With r²SCAN+rVV10, we obtain for the etch step CHF3(g) → CHF2 (on 1 Si) + F (on 1 Si) (CHF3 breaking its C-F bond) on dimer-reconstructed clean (100) surface of silicon, p(2×2) with buckled dimers (A = 1.18 nm² per surface cell) a difference in zero-point energy between the transition state and the adsorbed state (TS minus adsorbed) of -0.04 eV, a zero-point correction to the apparent activation barrier, measured from the separated reactants of -0.03 eV, a ΔZPE of adsorption before reaction of 0.01 eV and a ZPVE correction to ΔE_rxn (product relative to separated reactants) of -0.02 eV.
With r²SCAN+rVV10, we obtain for the etch step (*O)SiF3 + HBr(g) → *OH + SiBrF3(g) (HBr breaking the last Si-O back bond; once the site has reacted with 1 HF) on geminal-silanol-terminated α-quartz SiO2(0001) (9.7 OH nm⁻²) (1.44 nm² slab model) a zero-point energy term ΔZPE in the reaction barrier from the adsorbed state of 0.06 eV, a ZPE(TS) − ZPE(separated reactants) of 0.11 eV, a ΔZPE for reactant adsorption of 0.05 eV and a ZPVE term in ΔEr (sep. reactants → sep. products) of 0.11 eV.